Computed values

PBE predicts that the (001) surface of CuAuSn (space group I4/mmm) (6.5 Å film) has a ⟨d_NN⟩ of 2.744 angstrom, a film thickness measured between the outermost atomic centers of 3.909 angstrom and a closest atom–atom distance of 2.687 angstrom.
PBEsol gives Hf5ZrNi3Pt3Ge6 (space group Pmm2, #25) a calculated E_g of 0.36 eV.
PBE predicts that a (11-20)-oriented surface of Al2O3 (space group R3m, #160) (7.5 Å film) has an ionization potential (IP) of 6.56 eV.
PBE predicts that a (0 1 0)-oriented surface of ordered PtGe0.5Si0.5 (space group Pmc2_1, #26) (12.2 Å film) has an E_surf of 1.61 J/m2.
PBE predicts that a (0 1 0)-oriented surface of ZrWGe2Si2 (space group Amm2, #38) (9.5 Å film) (remark: doubtful) has a mean density of states in a window of roughly ±0.2 eV centred on E_F of 0.583 states/eV per atom.
PBEsol predicts that PdSi (space group P2_13, #198) has an E_form of -0.45 eV per atom. Measurements on PdSi (Pnma) find a formation enthalpy of -57.8 kJ/mol.
PBEsol gives MoRuNi (space group C2/m, #12) an average volume per atom of 13.1 A^3/atom.
PBEsol gives the C_i^0 defect in Nb2CN (space group R-3m, #166) (28-atom cell, from the pure elements) an E_form of 4.54 eV.
BLYP gives a (10-10)-oriented surface of L1₁-ordered PtCu (3.9 Å film) a calculated E_g of 0.00 eV.
PBE0@PBE gives the (110) surface of SnSi3 (space group C2/m) (7.7 Å film, hydrogen-capped) a calculated E_g of 2.89 eV.
PBE+D3(BJ) predicts that ordered Hf0.5Zr0.5Cl4 (space group P2, #3) has a VRH shear modulus G of 6.15 GPa, a Young's modulus (Voigt–Reuss–Hill average) of 15.52 GPa, a highest Γ-point phonon frequency of the simulation cell of 391.4 cm-1 and a ΔE_mix vs. P2/c HfCl4 and P2/c ZrCl4 of -0.085 meV per atom.
PET-MAD-S 1.6 (machine-learned potential) gives CuPt-ordered In0.5Ga0.5Sb an average volume per atom of 32.0 A^3/atom.
LDA predicts that a free-standing 2D crystal of ordered PtSe1.5Te0.5 (space group P3m1, #156) (2 layers) (remark: doubtful) has a vacuum work function of 5.40 eV.
PBE+D3 predicts that a neutral Ga interstitial in InGa4AlN6 (space group P3m1) (36-atom cell, from the pure elements) (remark: doubtful: it includes the strain energy of another functional's geometry) has an E_form of 5.34 eV.
LDA gives the Cd_i^0 defect in ordered Hg0.25Cd0.75S0.75Se0.25 (space group P3m1, #156) (32-atom cell, from the pure elements) (remark: doubtful: it includes the strain energy of another functional's geometry) an E_form of 0.52 eV.
PBE gives ordered Hf0.25Zr0.25Ti0.5N (space group Cmmm, #65) an a-axis length of 6.279 angstrom, a unit cell dimension b of 8.848 angstrom and a c of 3.137 angstrom.
r2SCAN+D3(BJ) gives a (1 1 0)-oriented surface of zinc-blende GaSb (space group F-43m, #216) (13.0 Å film) (remark: doubtful: it includes the strain energy of another functional's geometry) an E_surf of 0.70 J/m2.
revPBE gives a (0 0 1)-oriented surface of fcc Ti (10.1 Å film) a vacuum work function of 3.82 eV. Experimentally, Ti (P63/mmc) has a work function of 4.1 eV (polycrystal, preferred literature value).
MACE-MPA-0 (machine-learned potential) predicts that the (11-20) surface of PdInSn (space group P3m1) (8.6 Å film) has an E_surf of 0.55 J/m2.
r2SCAN gives a (11-20)-oriented surface of ordered In0.2Al0.8Sb (space group R3m, #160) (6.7 Å film) an ionization potential (IP) of 5.07 eV.
PBEsol predicts that a (11-20)-oriented surface of Cd2MgS3 (space group P3m1, #156) (8.2 Å film) has a calculated direct gap E_g,dir of 2.092 eV.
PBE predicts that the (10-10) surface of Hf2NbN3 (space group P-3m1) (8.3 Å film) has a calculated E_g of 0.00 eV.
PBE predicts that LiNaS (space group F-43m, #216) has an average volume per atom of 19.9 A^3/atom.
PBE predicts that MgFe2O3 (space group I4/mmm, #139) has a magnetization M of 1.33 μ_B/atom.
RPBE+D3 predicts that the (111) surface of Al3Ag (space group Pm-3m) (14.1 Å film) (remark: doubtful: it includes the strain energy of another functional's geometry) has an E_surf of 0.92 J/m2.
PBEsol predicts that a (101)-oriented film of NiFe (about 10 Å thick ({111} on the underlying cubic axes), with Ru for the outermost Fe) has a ⟨d_NN⟩ of 2.466 angstrom, a vertical height h between the lowest and highest atoms of 8.207 angstrom and a distance from a substituted site to the nearest host atom in the film of 2.473 angstrom.
PBE predicts that a neutral H interstitial in InN (space group I4/mmm) (under -0.75% of biaxial strain in the (001) plane, 32-atom cell) has a mean density of states in a window of roughly ±0.4 eV centred on E_F of 0.054 states/eV per atom.
PBEsol gives the (100) surface of rutile CrO2 (space group P42/mnm) (4.4 Å film) a vacuum work function of 5.75 eV.
PBEsol predicts that a (11-20)-oriented surface of AlGa2As3 (space group P3m1, #156) (8.0 Å film) has an ionization potential (IP) of 5.13 eV.
PBEsol gives F substituting for O in Cu2O (space group Pn-3m) (1 in 8) (remark: doubtful) a substitution energy of 1.28 eV.
rev-vdW-DF2 predicts that a free-standing 2D crystal of GeBiSbSe4 (space group R3m, #160) (1 layer) (remark: doubtful) has a vacuum work function of 5.01 eV.
PBEsol gives the (100) surface of Hf4CN2 (space group I-4m2) (11.3 Å film) an E_surf of 1.77 J/m2.